Computed values

| Formula | Symmetry | System | Functional | Formation energy [eV/atom] | experiment |
|---|---|---|---|---|---|
| W5N6 | P6_3/mcm | no spin | r2SCAN | -0.51 | - |
| (NO2)(PO3) | P63/m | - | r²SCAN+rVV10 | -0.92 | - |
| Ca4C3 | P6/mmm | - | r2SCAN | 0.07 | - |
| AlGaO3 | R32 | - | r2SCAN | -2.68 | - |
| Ti2GaSiN5 | P2_1/c | - | r2SCAN | -1.24 | - |
| Ru2MgO8 | P1 | - | r²SCAN+rVV10 | -1.05 | - |
| Sn3In2RuNb | Cmce | - | r2SCAN | -0.05 | - |
| TiNi2Te3 | P2_1/m | - | r²SCAN+rVV10 | -0.47 | - |
| Ge3S5 | C2/c | - | r²SCAN+rVV10 | -0.29 | - |
| CrHoO4 | P2_1/c | - | r2SCAN | -2.80 | - |
| Na7GaCr10O20 | R3m | - | r²SCAN+U | -2.26 | - |
| Mg4HfN4 | P-1 | - | r2SCAN | -1.15 | - |
| BiTlNi3S2 | R-3m | - | r2SCAN | -0.30 | - |
| CuS | R-3m | - | r²SCAN+rVV10 | -0.28 | CuS (hexagonal, P63/mmc): formation enthalpy -53 kJ/mol |
| Au2RuO6 | P21/m | - | r2SCAN | -0.39 | - |
| GaY4N5 | P2_1/c | - | r2SCAN | -1.60 | - |